First-principles data

monoclinic HfO2, pair made of the copper interstitial and an aluminum dopant on a hafnium site (Cu_i–Al_Hf), charge +1, spin 1/2, about C1 symmetry, nucleus: O with 1 Al at 1.92 Å, 1 Cu at 1.95 Å and 2 Hf at 2.17 to 2.22 Å, 1.95 Å from the atom with the most spin; DD-PBE0 on HSE06 geometries; ¹⁷O A_iso: -40.4 MHz; anisotropic part b of the ¹⁷O hyperfine interaction (A∥ = a_iso + 2b): -15.6 MHz; oxygen-17 quadrupole coupling constant (QCC): 3.54 MHz; atomic spin population (Voronoi partitioning): 0.085 electrons
cubic Y2O3 (Ia-3), Zr on Y's site next to interstitial H, charge -1, spin 1/2, on the Y site with 6 O at a mean 2.28 Å, about C1 symmetry, nucleus: O with 4 Y at 2.24 to 2.31 Å, 4.08 Å from the atom with the most spin; PBEsol on HSE06 geometries; ¹⁷O A_iso: -9.28 MHz; anisotropic part b of the ¹⁷O hyperfine interaction (A∥ = a_iso + 2b): -2.06 MHz; oxygen-17 quadrupole coupling constant (QCC): -0.82 MHz; atomic spin population (Voronoi partitioning): 0.041 electrons
anatase TiO2 (#141), cobalt dopant on a titanium site (CoTi), charge -1, spin 2, about Cs symmetry, nucleus: O with 2 Ti at 1.87 to 1.94 Å and 1 Co at 2.02 Å, 2.02 Å from the atom with the most spin; PBEsol on HSE06 geometries; ¹⁷O A_iso: -16.1 MHz; anisotropic part b of the ¹⁷O hyperfine interaction (A∥ = a_iso + 2b): -3.10 MHz; oxygen-17 quadrupole coupling constant (QCC): -1.98 MHz; atomic spin population (Voronoi partitioning): 0.101 electrons
ordered Hf0.5Zr0.5O2 (#7), pair made of a nitrogen dopant on an oxygen site and a magnesium dopant on a hafnium site (NO–MgHf), polar orthorhombic phase, Hf and Zr in alternate (001) planes, charge +2, spin 1/2, on the O site with 2 Hf and 1 Zr at a mean 2.11 Å, about C1 symmetry, nucleus: O with 2 Hf at 2.10 to 2.36 Å and 2 Zr at 2.22 Å, 3.64 Å from the atom with the most spin; r²SCAN on HSE06 geometries (remark: in a test radical the isotropic part was over 25% off the all-electron value); ¹⁷O A_iso: -3.32 MHz; anisotropic part b of the ¹⁷O hyperfine interaction (A∥ = a_iso + 2b): -1.45 MHz
alpha-Al2O3 (R-3c), Ga on Al's site next to interstitial Cu, charge +3, spin 1, about C1 symmetry, nucleus: O with 4 Al at 1.91 to 2.13 Å and 1 Cu at 1.92 Å, 1.92 Å from the atom with the most spin; PBEsol on HSE06 geometries; ¹⁷O A_iso: -15.0 MHz; anisotropic part b of the ¹⁷O hyperfine interaction (A∥ = a_iso + 2b): -14.4 MHz; oxygen-17 quadrupole coupling constant (QCC): -3.29 MHz; atomic spin population (Voronoi partitioning): 0.162 electrons
tetragonal TiSrO3 (#140), molybdenum dopant on a titanium site (MoTi), charge 0, spin 1, about C4h symmetry, nucleus: O with 2 Ti at 1.92 to 1.98 Å and 3 Sr at 2.75 to 2.77 Å, 4.37 Å from the atom with the most spin, mean of 8 alike; r²SCAN on HSE06 geometries (remark: some of the distortion may be the host's own; in a test radical the isotropic part was over 25% off the all-electron value); ¹⁷O A_iso: -0.13 MHz; anisotropic part b of the ¹⁷O hyperfine interaction (A∥ = a_iso + 2b): -0.17 MHz
magnesium oxide (MgO) (#225), pair made of a scandium dopant on a magnesium site and a scandium dopant on a magnesium site (ScMg–ScMg), charge +1, spin 1/2, about D2h symmetry, nucleus: O with 6 Mg at 2.06 to 2.11 Å, 4.73 Å from the atom with the most spin, mean of 4 alike; r²SCAN on HSE06 geometries (remark: in a test radical the isotropic part was over 25% off the all-electron value); ¹⁷O A_iso: -0.66 MHz; anisotropic part b of the ¹⁷O hyperfine interaction (A∥ = a_iso + 2b): -0.10 MHz
baddeleyite (ZrO2), pair made of a gallium dopant on a zirconium site and a fluorine dopant on an oxygen site (GaZr–FO), charge +1, spin 1/2, on the O site with 3 Zr at a mean 2.09 Å, about C1 symmetry, nucleus: O with 3 Zr at 2.04 to 2.19 Å, 2.8 Å from the atom with the most spin; PBEsol on HSE06 geometries (remark: a lower, rearranged state exists); ¹⁷O A_iso: -4.71 MHz; anisotropic part b of the ¹⁷O hyperfine interaction (A∥ = a_iso + 2b): -9.38 MHz; atomic spin population (Voronoi partitioning): 0.059 electrons
argutite (GeO2), pair made of a gallium dopant on a germanium site and an aluminum dopant on a germanium site (GaGe–AlGe), charge 0, spin 1, about Cs symmetry, nucleus: O with 2 Ge at 1.85 to 1.89 Å and 1 Al at 1.89 Å, 2.68 Å from the atom with the most spin, mean of 2 alike; HSE; ¹⁷O A_iso: -1.84 MHz; anisotropic part b of the ¹⁷O hyperfine interaction (A∥ = a_iso + 2b): -2.55 MHz; oxygen-17 quadrupole coupling constant (QCC): 6.05 MHz; asymmetry parameter η: 0.79; atomic spin population (Voronoi partitioning): 0.034 electrons; s-orbital spin population in the atom's PAW sphere: 0.001 electrons
bixbyite In2O3 (#206), pair made of a silicon dopant on an indium site and a molybdenum dopant on an indium site (SiIn–MoIn), charge +2, spin 1, on the In site with 6 O at a mean 2.19 Å and the In site with 6 O at a mean 2.19 Å, about C1 symmetry, nucleus: O with 1 Mo at 1.92 Å and 2 In at 2.14 to 2.17 Å, 1.92 Å from the atom with the most spin; r²SCAN on HSE06 geometries (remark: in a test radical the isotropic part was over 25% off the all-electron value); ¹⁷O A_iso: -3.56 MHz; anisotropic part b of the ¹⁷O hyperfine interaction (A∥ = a_iso + 2b): -4.49 MHz
wurtzite ZnO, pair made of the zinc vacancy and a sulfur dopant on an oxygen site (VZn–SO), charge +1, spin 1/2, about C1 symmetry, nucleus: O with 3 Zn at 1.94 to 1.96 Å, 2.44 Å from the atom with the most spin; DD-PBE0 on HSE06 geometries; ¹⁷O A_iso: -104 MHz; anisotropic part b of the ¹⁷O hyperfine interaction (A∥ = a_iso + 2b): -45.1 MHz; oxygen-17 quadrupole coupling constant (QCC): -3.02 MHz; atomic spin population (Voronoi partitioning): 0.280 electrons
α-quartz SiO2 (#154), pair made of a hafnium dopant on a silicon site and a fluorine dopant on an oxygen site (HfSi–FO), charge 0, spin 1/2, about C1 symmetry, nucleus: O with 1 Si at 1.60 Å and 1 Hf at 1.91 Å, 4.58 Å from the atom with the most spin; DD-PBE0 on HSE06 geometries (remark: this charge is never the stable one); ¹⁷O A_iso: -16.0 MHz; anisotropic part b of the ¹⁷O hyperfine interaction (A∥ = a_iso + 2b): -2.96 MHz; oxygen-17 quadrupole coupling constant (QCC): -3.04 MHz; atomic spin population (Voronoi partitioning): 0.016 electrons
beta-Ga2O3, iron dopant on a gallium site (FeGa), charge -1, spin 2, on the Ga site with 6 O at a mean 2.00 Å, about Cs symmetry, nucleus: O with 3 Ga at 1.84 to 2.04 Å and 1 Fe at 2.10 Å, 2.1 Å from the atom with the most spin, mean of 3 alike; HSE; ¹⁷O A_iso: -9.28 MHz; anisotropic part b of the ¹⁷O hyperfine interaction (A∥ = a_iso + 2b): -1.78 MHz; atomic spin population (Voronoi partitioning): 0.037 electrons; s-orbital spin population in the atom's PAW sphere: 0.004 electrons; p-orbital spin population in the atom's PAW sphere: 0.023 electrons
zincblende GaP (#216), pair made of a silicon dopant on a gallium site and an oxygen dopant on a phosphorus site (SiGa–OP), charge -1, spin 1/2, about C1 symmetry, nucleus: O with 1 Si at 1.60 Å and 1 Ga at 1.94 Å, part of the defect, 2.87 Å from the atom with the most spin; DD-PBE0 on HSE06 geometries (remark: this charge is never the stable one; rough, as it's sensitive to the k-mesh); ¹⁷O A_iso: -8.97 MHz; anisotropic part b of the ¹⁷O hyperfine interaction (A∥ = a_iso + 2b): -2.90 MHz